Computed values

PBEsol predicts that orthorhombic Co₃Sr₂O₃S₂ (Pbam, No. 55) (fixed Sr₂Fe₃O₃S₂ cell) has a density of states within about 0.4 eV of the Fermi level of 0.847 states/eV per atom, a spin polarisation near the Fermi level of -49.46 % and a largest spin moment on one atom of 2.143 μB.
HSE06+D3(BJ) predicts that trigonal SnNbHfS₆ (P312, No. 149) has a density of states within about 0.4 eV of the Fermi level of 0.179 states/eV per atom.